Calculations on an In atom (bonded to 3 C, and to O of the surface) of intact adsorbed InMe3 on bare (001) surface of monoclinic HfO₂ (areal coverage of 0.95 per square nanometer) with PBEsol ΔSCF on r2SCAN+rVV10 geometries (remark: its lab check passed, but had no case like this; the surface is metastable, as it has a lower form; its calibration, in a metal, may not carry over) yield a binding energy Eb of the indium 3d5/2 level with respect to the vacuum level of the surface without adsorbates (calibrated to one measured line) of 450.12 eV. With RPBE//r2SCAN+rVV10, we obtain for the reaction Ta(NMe2)5 → Ta(NMe2)4* + NMe2* (dissociative adsorption) on bare α-quartz SiO2(0001), closed by siloxane bridges (1.44 nm² cell) (remark: r2SCAN+rVV10 missed its lab check on barriers; another bond may react more easily; may be largely strain) an energy barrier in the reverse direction of 0.42 eV.